PBEsol+D3(BJ) gives Al substituting for Si (AlSi) in stishovite (SiO2) (space group P4_2/mnm, tetragonal) (1 out of 16) (remark: doubtful: it includes the strain energy of another functional's geometry) a substitutional energy of 1.13 eV.